We ran vdW-DF-cx on HfZrO2Se2 (No. 25) (at 10 GPa) and found that its theoretical Eg is 0.74 eV.
When FePt2Ni (No. 123) (uniaxial strain ∥ [100]: -1%) is calculated with GGA-PBEsol, the theoretical Eg is 0.00 eV.
When BaSr3O3 (Imm2) is calculated with PBE0, the theoretical Eg is 1.23 eV.
We ran r²SCAN on Ag6Bi2SC4O16 (No. 203) and found that its theoretical Eg is 0.00 eV.